| Crystal | Case | Functional | Remark | Energy change on moving the solute from a substitutional site in bulk Ru to the segregation site [eV] |
|---|---|---|---|---|
| hcp Ru (11-23)[1-100] symmetric tilt grain boundary containing Ta | substituting on the most compressed Ru site, one solute atom per 0.83 nm² | DFT (r2SCAN) | this method missed its lab check | -0.03 |